Crystal; Symmetry; System; Theory; Remark; Theoretical smallest valence-to-conduction band gap at the same k-point [eV]
Sc3In3B2N8; P3m1; -; RPBE; -; 0.472
Zn2CdO3; Imm2; (001) plane strained biaxially by +2%; GGA-PBEsol; doubtful: the gap is so narrow that the bands may be crossed or inverted; 0.045
MoWSe3Te; P3m1; -; GLLB-SC; -; 1.127
Ge2CO6; C2; -; PBE0@PBE; -; 6.614
GaInS2; P-3m1; -; PBE+D3(BJ); -; 1.012
InAl4Sb5; R3m; at 1 GPa; PBE0; -; 2.227
SnTi2Pb3O9; P4mm; (100) plane strained biaxially by +1%; GGA-PBEsol; -; 2.153
PtRb2C2; P-3m1; cell parameters taken from K2PtC2; HSEsol; -; 1.866